Calculations on a neutral germanium vacancy defect (next to 4 Ge) in monoclinic Ge<sub>5</sub>Si in Cm (biaxially strained by +1% in the (001) plane, cell of 30 atoms) with GGA-PBEsol yield a mean outward NN displacement Δr around the defect of -0.341 Å and a largest displacement magnitude among host-lattice atoms of 0.424 Å.
Calculations on the (1 1 1) surface plane of fluorite-type PtSn<sub>2</sub> in Fm-3m (14.9 Å thick film) with GGA-PBEsol yield an E<sub>surf</sub> of 0.66 J m⁻².
Calculations on the (0 1 0) surface plane of monoclinic AlBN<sub>2</sub> in Cm (8.1 Å thick film) with GGA-PBEsol yield an electron affinity (EA) of 2.74 eV.
With WC, we obtain for hexagonal MnCoGe<sub>2</sub> in P6/mmm a calculated E<sub>g</sub> of 0.00 eV.
With LAK, we obtain for a neutral bismuth-on-sulfur antisite defect (next to 3 Bi, 2 In and 1 Sb) in a sheet of Bi<sub>2</sub>InSbS<sub>2</sub>Te<sub>4</sub> (calculated in a cell of 20 atoms) (remark: doubtful) a work function φ of 4.95 eV.
With GGA-PBE, we obtain for the (11-20) surface plane of rhombohedral InGaPSb in R3m (6.4 Å thick film) a calculated E<sub>g</sub> of 0.24 eV.
With vdW-DF2, we obtain for a neutral Pt vacancy (site 2 of 3) in Pt3TeSe5 in P3m1 (36-atom cell) a D(E) averaged from about 0.4 eV below to about 0.4 eV above E<sub>F</sub> of 0.335 states/eV per atom.
With rVV10, we obtain for a substitutional zinc impurity at the aluminum site in trigonal Ge<sub>2</sub>SbAlTe<sub>5</sub> in P3m1 (1 out of 4) a calculated electronic gap between occupied and empty levels of 0.000 eV.
With GGA-PBE, we obtain for a substitutional yttrium impurity at the indium site in cubic Al<sub>3</sub>InN<sub>4</sub> in Pm-3m (1 out of 4) a lattice parameter a of 4.308 Å, an avg. dopant–NN distance (6 neighbors) of 2.189 Å and a volume change per atom of 1.641 %.
Calculations on tetragonal KHF<sub>2</sub> with GGA-PBEsol yield a density ρ of 2.434 g/cc, an average nearest-neighbour interatomic distance of 1.545 Å, a lattice parameter a of 5.622 Å, a length of lattice vector c of 6.743 Å and an average distance from K to its 8 nearest neighbors of 2.738 Å. Measurements on it find a density of 2.37 g/cm³ and a = 5.67, c = 6.81 Å (tetragonal).
Calculations on the (1 0 0) surface plane of tetragonal TiMoN in I-4m2 (4.2 Å thick film) with GGA-PBE yield an E<sub>surf</sub> of 1.72 J m⁻².
With GGA-PBE, we obtain for rhombohedral LaScO<sub>3</sub> in R-3c a formation enthalpy of -3.48 eV atom⁻¹.
Calculations on a neutral Mo-on-Se antisite (site 2 of 2) in Mo2SSe2Te in P3m1 (24-atom cell) with rev-vdW-DF2 yield a cell spin magnetic moment of 2 μB and a maximum spin magnetic moment on a single atom of 1.495 μB.
Calculations on cubic Si<sub>4</sub>Sn<sub>3</sub>Ge in P-43m with PET-OMAD-S (machine-learned potential) yield a cell volume per atom of 25.4 Å3/atom.
With r²SCAN+rVV10, we obtain for a sheet of WTeSe in Pm (3 layers) (remark: doubtful) a D(E) averaged from about 0.2 eV below to about 0.2 eV above E<sub>F</sub> of 0.131 states/eV per atom.
Calculations on hexagonal SnSiC<sub>2</sub> in P6<sub>3</sub>mc with GGA-PBE yield an electron effective mass m* of 0.35 m_0.
Calculations on TiTaO4 in Pmn21 with GGA-PBEsol yield a cell volume per atom of 11.1 Å3/atom.
Calculations on a sheet of monoclinic MnPSe<sub>3</sub> in C2/m (2L) with rVV10 (remark: not the ground state) yield a D(E) averaged from about 0.2 eV below to about 0.2 eV above E<sub>F</sub> of 0.273 states/eV per atom, a spin polarization near the Fermi level of 28.52 % and a maximum spin magnetic moment on a single atom of 4.239 μB.
Calculations on the (100) surface of ZrTiO4 in Pmn21 (3.9 Å film) with MACE-MPA-0 (machine-learned potential) yield an E<sub>surf</sub> of 0.44 J m⁻².
Calculations on a (10-10) film of HfSi (thickness of about 13 Å, with substitution of the outermost Si by Pt) with RPBE yield a D(E) averaged from about 0.2 eV below to about 0.2 eV above E<sub>F</sub> of 0.521 states/eV per atom.
With PBE0@PBE, we obtain for the (0 1 0) surface plane of orthorhombic Nb<sub>2</sub>O<sub>5</sub> in Pmmn (12.9 Å thick film) a calculated direct gap E<sub>g</sub>,dir of 4.925 eV. As measured, bulk Nb2O5 (orthorhombic, Pbam) has a band gap of 3.5 eV.
Calculations on a substitutional carbon impurity at the nitrogen site (site 4 of 4) in rhombohedral GeSi<sub>2</sub>N<sub>4</sub> in R3m (1 out of 16) with AM05 (remark: doubtful) yield a cell spin magnetic moment of 0.001 μB and a maximum spin magnetic moment on a single atom of 0.000 μB.
With GGA-PBEsol, we obtain for cubic LaCe<sub>7</sub> in Fm-3m a bulk modulus B of 46 GPa.
With LDA, we obtain for In2Al2As3Sb in Pmm2 an electron effective mass m* of 0.05 m_0.
Calculations on orthorhombic In in Cmcm with GGA-PBEsol yield a lattice parameter a of 3.308 Å, a b-axis length of 5.736 Å, a length of lattice vector c of 5.433 Å, a density ρ of 7.399 g/cc, an average nearest-neighbour interatomic distance of 3.308 Å and an average distance from In to its 12 nearest neighbors of 3.315 Å. Experiment gives In (tetragonal, I4/mmm) a density of 7.29 g/cm³ (calculated from X-ray cell).
Calculations on the (1 0 1) surface plane of tetragonal SrCo<sub>2</sub>As<sub>2</sub> in I4/mmm (11.3 Å thick film) with GGA-PBE yield a D(E) averaged from about 0.2 eV below to about 0.2 eV above E<sub>F</sub> of 0.764 states/eV per atom and a maximum spin magnetic moment on a single atom of 0.000 μB.
With r²SCAN+rVV10, we obtain for a substitutional silver impurity at the nickel site in tetragonal LuNi<sub>2</sub>B<sub>2</sub>C in I4/mmm (1 out of 10) a D(E) averaged from about 0.4 eV below to about 0.4 eV above E<sub>F</sub> of 0.415 states/eV per atom.
With rVV10, we obtain for a neutral tellurium-on-tungsten antisite defect (site 2 of 3) in monoclinic W<sub>2</sub>Se<sub>3</sub>Te in Cm (24-atom cell, μ<sub>i</sub> = μ<sub>i</sub>(pure element)) a formation enthalpy of 3.78 eV.
With GGA-PBE, we obtain for a substitutional lead impurity at the gallium site in rhombohedral GaAlN<sub>2</sub> in R3m (1 out of 7) a cell spin magnetic moment of 0.926 μB and a maximum spin magnetic moment on a single atom of 0.171 μB.
With rigid-ion Morse (force field), we obtain for the (0 1 0) surface plane of orthorhombic SnGeO<sub>4</sub> in Cmmm (9.8 Å thick film) an E<sub>surf</sub> of 1.95 J m⁻².
With revPBE+D3(BJ), we obtain for the (010) surface of MgZnO2 in Pmmn (8.5 Å film) an electron affinity (EA) of 2.73 eV.
Calculations on a substitutional tellurium impurity at the bromine site in CsCl-type KBr (1 out of 16) with r²SCAN yield an energy of substitution of 3.42 eV.